First-principles data

According to DFT (r2SCAN), BaMgIn (Imm2) has a Ba 5d projected DOS at the Fermi level (states/eV per Ba atom) of 0.70, an In 5s projected DOS at the Fermi level (states/eV per In atom) of 0.018 and an In 5p projected DOS at the Fermi level (states/eV per In atom) of 0.60.
At the DFT (r2SCAN) level, YGa2Al2 (I4/mmm) shows an imaginary part of the interband dielectric function at 0.5 eV of 42, an imaginary part of the interband dielectric function at 0.75 eV of 34, an imaginary part of the interband dielectric function at 1 eV of 33, an imaginary part of the interband dielectric function at 1.25 eV of 37, an imaginary part of the interband dielectric function at 1.5 eV of 30 and an imaginary part of the interband dielectric function at 2 eV of 24.
According to DFT (r2SCAN), recoil-free γ-ray resonance absorption by neptunium-237 in Sr4Ce3NpN8 (R-3m) has an isomeric shift of Np referred to NpAl2 of -12 mm/s.
According to DFT (r2SCAN), LaCo2GeN (Cmcm) has a volume of 14.8 Å³/atom.
At the hybrid DFT (HSE06) level, CsErGeTe3 (P2_1/m) (remark: 4f levels left out) shows a theoretical smallest direct gap of 1.25 eV, a theoretical band gap in the presence of spin-orbit coupling of 0.98 eV and a theoretical min. direct gap (incl. SOC) of 1.05 eV.
According to DFT (r2SCAN), K2F13 (P-1) has an average Bader volume per K atom of 20.2 Å^3 and an average Bader volume per F atom of 14.5 Å^3.
At the DFT (r2SCAN) level, M'-type TmTaO4 shows an electron effective mass of 2.10 m₀.
At the DFT (r2SCAN) level, Ta2MoGa (P4/mmm) shows a D(EF) of 0.62 per eV per atom.
According to r²SCAN with spin–orbit coupling, SrGeS2 (Pm) has an energy separation of the spin-split valence bands of 5 meV, a VB spin-splitting coefficient α of 0.16 eV Å and a spin splitting ΔCB of 28 meV.
According to r²SCAN+rVV10, C18H8Cl2CuI2N2O2 (P2_1/c) has a ⟨q_Bader⟩(N) of -1.33 e, a ⟨q_Bader⟩(H) of 0.09 e, a ⟨q_Bader⟩(Cu) of 1.13 e, a ⟨q_Bader⟩(C) of 0.19 e, a ⟨q_Bader⟩(O) of -1.19 e and a ⟨q_Bader⟩(I) of 0.14 e.
According to DFT (r2SCAN), Ca5Ge5Si2 (C2/m) has a Drude plasma frequency of 2.93 eV, a Fermi velocity vF (rms) of 4.48 ×10⁵ m/s, a product of resistivity and mean free path of 27.7 ×10⁻¹⁶ Ω m², a minimum plasma frequency of 1.89 eV, a maximum plasma energy ħω_p of 3.35 eV and a ρ × λ (best axis) of 21.1 ×10⁻¹⁶ Ω m².
At the r²SCAN+rVV10 level, elpasolite Cs2NaLaBr6 (Fm-3m) shows a splitting of the top two valence bands of 0.00 eV.